Relaxed structures from a DFT study of these cases:
- tris(cyclopentadienyl)lanthanum adsorbed on a full inhibitor layer of butanethiol (bound by BuSH → C4H9S* + ½ H2; 6.1 per nm²) on bare W(110)
- the reaction LaCp3 → C15H14La* + H* (by C-H scission; LaCp3 = tris(cyclopentadienyl)lanthanum) at a full inhibitor layer of butanethiol (bound by BuSH → C4H9S* + ½ H2; 6.1 per nm²) on bare W(110)
- the reaction [C4H9S]* + LaCp3 → C5H5* + [C4H9S]La(C5H5)2 (LaCp3 = tris(cyclopentadienyl)lanthanum) at a full inhibitor layer of butanethiol (bound by BuSH → C4H9S* + ½ H2; 6.1 per nm²) on bare W(110)
- tris(cyclopentadienyl)lanthanum adsorbed on a full inhibitor layer of butanethiol (bound by BuSH → C4H9S* + ½ H2; 6.1 per nm²), less one molecule per cell, on bare W(110)
- the reaction LaCp3 → C15H14La* + H* (by C-H scission; LaCp3 = tris(cyclopentadienyl)lanthanum) at a full inhibitor layer of butanethiol (bound by BuSH → C4H9S* + ½ H2; 6.1 per nm²), less one molecule per cell, on bare W(110)
- the reaction [C4H9S]* + LaCp3 → C5H5* + [C4H9S]La(C5H5)2 (LaCp3 = tris(cyclopentadienyl)lanthanum) at a full inhibitor layer of butanethiol (bound by BuSH → C4H9S* + ½ H2; 6.1 per nm²), less one molecule per cell, on bare W(110)

They can include metastable forms and reference structures, such as a clean host or a free molecule. Learned potentials proposed many of the starting structures, and made any amorphous part.

A slab (C47H87LaS8W84), relaxed in r2SCAN+rVV10 with the first 42 atoms held:
227
Lattice="12.9382 0 0 -5.9863 11.47 0 0 0 32.5" pbc="T T F"
W 3.862 0.273 6
W 11.586 0.819 6
W 6.373 1.365 6
W 1.159 1.912 6
W 8.883 2.458 6
W 3.669 3.004 6
W -1.545 3.55 6
W 6.179 4.096 6
W 0.965 4.643 6
W 8.69 5.189 6
W 3.476 5.735 6
W -1.738 6.281 6
W 5.986 6.827 6
W 0.772 7.374 6
W 8.497 7.92 6
W 3.283 8.466 6
W -1.931 9.012 6
W 5.793 9.558 6
W 0.579 10.104 6
W -4.635 10.651 6
W 3.09 11.197 6
W 0 0 8.235
W 7.724 0.546 8.235
W 2.51 1.092 8.235
W 10.235 1.639 8.235
W 5.021 2.185 8.235
W -0.193 2.731 8.235
W 7.531 3.277 8.235
W 2.317 3.823 8.235
W 10.042 4.37 8.235
W 4.828 4.916 8.235
W -0.386 5.462 8.235
W 7.338 6.008 8.235
W 2.124 6.554 8.235
W -3.09 7.101 8.235
W 4.635 7.647 8.235
W -0.579 8.193 8.235
W 7.145 8.739 8.235
W 1.931 9.285 8.235
W -3.283 9.832 8.235
W 4.441 10.378 8.235
W -0.772 10.924 8.235
W 3.856 0.275 10.453
W 11.585 0.817 10.488
W 6.378 1.356 10.456
W 1.164 1.914 10.496
W 8.884 2.464 10.467
W 3.681 3.001 10.453
W -1.545 3.556 10.495
W 6.171 4.101 10.459
W 0.958 4.631 10.484
W 8.694 5.184 10.452
W 3.466 5.728 10.498
W -1.746 6.291 10.451
W 5.981 6.825 10.465
W 0.771 7.362 10.497
W 8.485 7.92 10.456
W 3.279 8.46 10.454
W -1.924 9.006 10.459
W 5.799 9.568 10.487
W 0.579 10.099 10.464
W -4.63 10.654 10.468
W 3.095 11.207 10.486
W 7.709 0.553 12.613
W 2.513 1.082 12.625
W 5.019 2.168 12.637
W -0.221 2.684 12.617
W 7.512 3.272 12.642
W 10.034 4.369 12.62
W 7.339 5.993 12.644
W 2.165 6.621 12.621
W -3.104 7.091 12.637
W -0.568 8.197 12.647
W 7.156 8.727 12.618
W -3.28 9.811 12.641
W 4.417 10.338 12.624
W -0.787 10.917 12.642
W 4.827 4.926 12.651
W 4.631 7.626 12.686
W 1.914 9.272 12.685
W 10.205 1.631 12.775
W 2.347 3.798 12.764
W -0.421 5.476 12.761
W 6.958 11.441 12.775
S 0.624 4.082 14.42
S 11.174 0.143 14.525
S 9.064 3.121 14.536
S 4.135 3.433 14.523
S -1.574 6.896 14.523
S 6.373 7.25 14.487
S 0.774 10.645 14.483
S -4.13 11.114 14.539
H 4.54 8.964 15.625
H 6.617 1.262 15.673
H 8.269 8.127 15.681
H -1.547 8.984 15.729
H 3.071 9.862 15.712
H 3.741 0.412 15.83
H 8.235 0.559 15.847
H 5.929 4.441 15.78
H 8.962 5.203 15.754
C 7.165 0.343 15.9
H 2.392 1.558 15.941
H 10.563 4.455 15.907
H -0.022 8.099 15.942
C 7.205 8.107 15.938
C 2.664 0.501 16.001
C 4.862 4.34 15.997
C 9.488 4.267 15.961
H 4.411 5.335 15.991
C -1.111 8.008 15.963
H 6.837 9.135 15.957
C 0.881 4.498 16.214
C 4.013 9.698 16.244
H 1.964 4.577 16.33
H 0.44 5.49 16.334
C 4.804 10.983 16.271
H 3.413 7.118 16.729
H 10.26 0.34 16.752
H 5.782 10.878 16.75
H 0.694 2.485 16.942
H -0.803 3.389 16.953
H 1.936 8.028 16.955
C 0.272 3.476 17.148
H 5.072 2.599 17.236
H 7.99 3.434 17.247
H 7.368 6.366 17.181
H -2.715 7.317 17.21
C 6.921 7.366 17.229
C 0.782 11.191 17.222
C 4.593 3.585 17.283
C 9.072 3.621 17.266
H 5.842 7.206 17.333
C -1.626 7.434 17.267
H -3.534 10.248 17.257
H 1.2 10.18 17.291
H -0.307 11.071 17.262
C -3.782 11.317 17.289
H 9.548 2.635 17.353
H 3.518 3.389 17.383
H -1.224 6.425 17.416
C 2.901 7.797 17.416
H -4.876 11.37 17.356
C 3.723 9.07 17.603
H 4.665 8.839 18.113
H 8.331 0.707 18.312
H -1.705 9.297 18.34
H 3.197 9.778 18.256
C 7.252 0.545 18.408
H 6.798 1.542 18.379
H 6.152 4.555 18.408
H 9.013 5.462 18.385
H 2.716 7.267 18.352
H 8.526 8.259 18.356
C 2.81 0.481 18.538
H 3.904 0.473 18.457
C 5.08 4.348 18.512
C 9.43 4.455 18.492
H 10.517 4.587 18.534
H 4.588 5.327 18.541
C 7.444 8.117 18.451
C -1.256 8.305 18.464
H -0.172 8.467 18.46
H 7.019 9.128 18.459
H 2.525 1.539 18.578
C 0.506 3.842 18.612
H 1.584 3.908 18.801
H 0.11 4.848 18.803
H 0.249 1.832 19.392
H -1.216 2.799 19.415
H 10.163 0.505 19.585
C -0.135 2.841 19.562
C 0.967 11.358 19.748
H 5.302 2.628 19.824
C 4.816 3.608 19.817
H 7.843 3.749 19.796
C 8.935 3.82 19.785
H 7.598 6.431 19.817
C 7.128 7.416 19.766
H -2.763 7.525 19.82
C -1.685 7.7 19.794
H -3.286 10.207 19.828
H 1.438 10.365 19.79
C -3.61 11.251 19.82
H 9.33 2.806 19.893
H 6.051 7.262 19.881
H -0.105 11.201 19.897
H -4.699 11.253 19.927
H 3.746 3.442 19.966
H -1.19 6.741 19.968
H 1.229 7.969 20.098
H 5.365 9.624 20.053
H 3.888 7.656 20.252
C 10.555 0.173 20.538
H 7.304 0.519 20.573
H 0.048 3.094 20.608
H 7.475 8 20.622
H -1.434 8.358 20.631
H 2.794 0.269 20.704
H 5.182 4.173 20.677
H 9.243 4.393 20.662
C 5.208 10.407 20.777
C 1.805 7.861 21.006
C 3.204 7.681 21.086
C 10.563 0.913 21.742
H 10.161 1.906 21.885
C 5.605 10.378 22.13
C 1.282 7.823 22.317
La 2.777 10.249 22.268
C 3.546 7.536 22.447
H 7.124 1.826 22.57
H 0.24 7.92 22.587
H 6.132 9.571 22.62
C 11.202 0.13 22.726
H -0.525 11.181 22.697
H 4.54 7.363 22.835
C 7.227 0.973 23.227
C 2.358 7.625 23.208
C 0.362 11.33 23.298
H 11.38 0.42 23.752
C 8.23 0.797 24.197
H 2.284 7.536 24.283
C 0.826 10.476 24.315
H 9.043 1.478 24.399
H 0.37 9.548 24.622
C 2.004 11.04 24.858
H 2.588 10.631 25.67
